{"compound": "Ta₄Co₂N", "space_group": "Fd3̄m", "method": "DFT (r2SCAN)", "mean density of states in a window of roughly ±0.4 eV centred on E_F [states/eV per atom]": 0.613, "spin polarization around the Fermi energy [%]": -28.66, "maximum local spin moment [μ_B]": 1.352}
{"compound": "PtSSe", "space_group": "P3m1", "system": "substitutional N on the S site (site 4 of 4), N doping level: 25%", "method": "DFT-PBE", "mean density of states in a window of roughly ±0.4 eV centred on E_F [states/eV per atom]": 0.258}
{"compound": "LuNiZnIn", "space_group": "F4̄3m", "system": "substitutional Ga on the Zn site, substituted fraction x = 1/8", "method": "AM05", "mean density of states in a window of roughly ±0.4 eV centred on E_F [states/eV per atom]": 0.405}
{"compound": "LaCu₂Ge₂", "space_group": "I4/mmm", "system": "neutral Ge vacancy, simulation box of 25 atoms", "method": "DFT (r2SCAN)", "mean density of states in a window of roughly ±0.4 eV centred on E_F [states/eV per atom]": 0.327}
{"compound": "AgAl", "space_group": "R3̄m", "system": "neutral Ag vacancy, simulation box of 32 atoms", "method": "LDA+SOC", "mean density of states in a window of roughly ±0.4 eV centred on E_F [states/eV per atom]": 0.355}
{"compound": "TiTaAl₄", "space_group": "Amm2", "system": "substitutional Zr on the Ti site, Zr doping level: 25%", "method": "MS2", "mean density of states in a window of roughly ±0.4 eV centred on E_F [states/eV per atom]": 0.408}
{"compound": "Hf₄Co₇Ge₆", "space_group": "Im3̄m", "system": "neutral Co vacancy (4-fold site), simulation box of 34 atoms", "method": "DFT-PBE", "mean density of states in a window of roughly ±0.4 eV centred on E_F [states/eV per atom]": 0.533}
{"compound": "Ti₂TaNbC₄", "space_group": "R3m", "system": "neutral antisite Ta on the Nb sublattice, simulation box of 32 atoms", "method": "rev-vdW-DF2", "mean density of states in a window of roughly ±0.4 eV centred on E_F [states/eV per atom]": 0.300}